DFT results

BaSrBe4N4 (I4/mcm, No. 140) by G0W0@r2SCAN → calculated fundamental band gap from G₀W₀ 2.64 eV
Sr3GeO5 (Pa-3) by HSE06 → calculated smallest direct gap 5.27 eV
InSnTe2 (R-3m) by r2SCAN+rVV10 → K_0 48 GPa
AsTe3 (R-3m, No. 166) by r2SCAN+rVV10 → density 6.44 g/cm^3, energy above the lowest-energy combination of other phases 38 meV/atom, cohesive energy per atom 2.61 eV/atom